[r2SCAN] Au1 Sn1 (space group P6_3/mmc, No. 194), brittle cleavage parallel to the (0001) crystallographic plane, NiAs-type (remark: this method missed its lab check; the clean faces are a reconstruction, which may need heat to form; leaves out plastic flow and lattice trapping): mode I critical stress intensity factor from the Griffith criterion, minimized over crack-front directions = 0.353 MPa m^0.5, highest mode-I Griffith critical stress intensity KG among all crack-front directions = 0.354 MPa m^0.5
[r2SCAN] Au1 Cu3 (space group Pm-3m, No. 221), brittle cleavage parallel to the (100) crystallographic plane, L1₂ structure (remark: this method missed its lab check; leaves out plastic flow and lattice trapping): mode I critical stress intensity factor from the Griffith criterion, minimized over crack-front directions = 0.69 MPa m^0.5, highest mode-I Griffith critical stress intensity KG among all crack-front directions = 0.72 MPa m^0.5
[PBEsol] Fe1 Pd1 (space group P4/mmm, No. 123), brittle cleavage parallel to the (001) crystallographic plane, L1₀ structure (remark: this method missed its lab check; leaves out plastic flow and lattice trapping): mode I critical stress intensity factor from the Griffith criterion, minimized over crack-front directions = 1.09 MPa m^0.5, highest mode-I Griffith critical stress intensity KG among all crack-front directions = 1.12 MPa m^0.5